DFT results

β-Si3N4 (0001) surface without adsorbates, surface N atom (bonded to 3 Si; 0.4 Å below the adsorbate-free surface's top heavy atom) beside reacted CF4 (split into CF2 (on N) and 2 × F (on Si)), coverage 0.67 per nm²
functional: r2SCAN+rVV10
remark: the surface is metastable, as it has a lower form; other products may be lower
shortest N–Si bond length: 1.67 angstrom
length of the longest nitrogen–silicon bond: 1.83 angstrom